## MgAl (R-3m)
AM05 results
average DOS within approximately ±0.2 eV of the Fermi level: 0.416 states/eV per atom
average vF: 11.82 10⁵ m/s

## Zn7Se2Te5 (R3m)
PET-OMat-S (machine-learned potential) results
ΔEf: -0.5 eV/atom